{"compound": "surface-bound CH2N on aluminum-terminated NiAl(100)", "method": "rev-vdW-DF2", "remark": "this method missed its lab check", "formation energy relative to CH4(g), NH3(g) and H2(g) [eV]": 0.46}
{"compound": "Al(CH3) adsorbed on the Rh(100) surface", "method": "RPBE//rev-vdW-DF2", "remark": "the same calculation in rev-vdW-DF2 missed its lab check", "formation energy relative to Al(s), CH4(g) and H2(g) [eV]": -1.30}
{"compound": "Si-site V near the boundary between SiO2 and polar-face 4H-SiC", "system": "1.3 Å into the 4H-SiC from interface 2, the C face, (000-1), of 4H-SiC against SiO2, at a site bonded to 4 C, Fermi level at the VBM of 4H-SiC, against bcc V and Si", "method": "HISS", "remark": "one site in one model; a hybrid's energy for a metal is a doubtful reference; not checked against measurements", "defect formation energy E_f for q = +1 [eV]": 0.58, "defect formation energy E_f for q = 0 [eV]": 1.46, "defect formation energy E_f for q = -1 [eV]": 3.68}